Formula & Symmetry & Case & Functional & Remark & Result \\
\hline
ordered In$_{0.4}$Al$_{0.6}$P(11$\bar{2}$0) surface & R3m & 4.0 Å thick film & HSEsol & - & ionisation energy 6.3 eV \\
NbRu$_5$(100) surface & Cmmm & 7.6 Å thick film & optB88-vdW & doubtful: it includes the strain energy of another functional's geometry & γ$_{surf}$ 3.1 J m-2 \\